Si: silicon with 2 As added and 3 Si removed, structure 4e7740 was studied in PBEsol, where its energy from the start equals -0.41 eV. Within PBEsol, HfO2: monoclinic HfO2 with 1 Ag, 1 F and 1 H added, in charge state +2, structure ac52bb is found to have an energy from the start of -0.81 eV. GaN: GaN with 3 N removed, in charge state +2, structure bcbd36 was studied in PBEsol, where its energy from the start equals -0.21 eV. Within PBEsol, In2O3: In2O3 with 1 N, 2 O and 1 H added, structure e0184d is found to have an energy from the start of 0.04 eV. Within PBEsol, SiC: 4H-SiC with 3 C added, in charge state +1, structure 84727d is found to have an energy from the start of -0.86 eV.